Within vdW-DF-cx, a (11-20)-oriented surface of trigonal ordered Cd0.5Hg0.5S [P3m1] (4.1 Å thick layer) (remark: doubtful: it includes the strain energy of another functional's geometry) is found to have a surface energy of 0.36 J/m².